| crystal | space group | system | method | formation energy [eV per atom] | measured |
|---|---|---|---|---|---|
| LuNbO3 | Pbcm | - | r2SCAN meta-GGA | -3.29 | - |
| CoNb8N9 | P-6m2 | - | DFT (PBEsol) | -1.17 | - |
| BaMgTe2 | Pnma | - | r²SCAN+rVV10 | -1.54 | - |
| Se5Sr2Y2 | C2/m | - | r2SCAN meta-GGA | -2.27 | - |
| CuGaMn | Imma | - | r2SCAN meta-GGA | -0.16 | - |
| BrHOSn | P4_2/nmc | - | r²SCAN+rVV10 | -1.06 | - |
| Ca2Gd2O5 | C2/m | - | r2SCAN meta-GGA | -3.44 | - |
| Cu2MgS5Y2 | P2_1/c | - | r²SCAN+rVV10 | -1.59 | - |
| KNiP2O7 | P21/c | - | r2SCAN meta-GGA | -2.10 | - |
| ScZrTa3WC4 | R3m | - | r2SCAN meta-GGA | -0.70 | - |
| CuPd2Rb2S4 | C2/m | - | r²SCAN+rVV10 | -0.78 | - |
| RbScCl3 | Pnma | - | HSEsol | -2.10 | - |
| BSnY3 | Pm-3m | - | r²SCAN+rVV10 | -0.61 | - |
| Mg5Nb2O10 | P-1 | no spin | r2SCAN meta-GGA | -2.90 | - |
| ordered BeTe0.5Se0.5 | I-42d | - | r²SCAN+rVV10 | -0.68 | - |
| Mg3STe2 | P4_2/mmc | - | r²SCAN+rVV10 | -1.07 | - |
| Cu4O | Pmma | - | r2SCAN meta-GGA | -0.20 | - |
| CoNb8Si2Te8 | Pccm | - | r²SCAN+rVV10 | -0.63 | - |
| Li8Mn3O15Si4 | Cm | - | r²SCAN+U | -2.62 | - |
| N2TiZn | P-4m2 | - | r2SCAN meta-GGA | -1.04 | - |
| NbO6V2 | P-1 | - | r²SCAN+U | -2.70 | - |
| BaO4S | P4/nmm | - | r²SCAN+rVV10 | -2.38 | BaO4S (Pnma): formation enthalpy = -1465 kJ/mol (298.15 K) |
| LaAuS | R-3m | - | r²SCAN+rVV10 | -1.61 | - |
| WCo | P4/mmm | - | r2SCAN meta-GGA | 0.13 | - |
| Ni10Co7Fe6Si7O40 | Pm | - | r2SCAN meta-GGA | -1.82 | - |
| B2CuO4 | P-1 | - | r²SCAN+U | -2.10 | - |
| CTi3 | R-3 | - | r2SCAN meta-GGA | -0.47 | - |
| CuIn5Sr | P4/nmm | - | r2SCAN meta-GGA | -0.21 | - |
| AlPtSi | F-43m | - | r2SCAN meta-GGA | -0.80 | - |
| Cr2Nb3O10 | P4_2/mnm | - | r²SCAN+U | -2.77 | - |
| CMn3Ti5 | P4/mmm | - | r2SCAN meta-GGA | -0.31 | - |
| NbV2O3 | P4/mmm | - | r2SCAN meta-GGA | -2.18 | - |